First-principles data

| Compound | System | Theory | Remark | Jump barrier into an adjacent molybdenum vacancy [eV] | Difference in vacancy-mediated diffusion activation energy from Mo self-diffusion, taken as barrier difference less vacancy binding energy [eV] |
|---|---|---|---|---|---|
| In on Mo's site in amorphous Mo2C | mean over sites | PBEsol on r2SCAN geometries | not checked against measurements; a learned potential made the glass; only 2 sites gave a value; sites were chosen for an easy hop of the host's atom | 0.39 | -1.32 |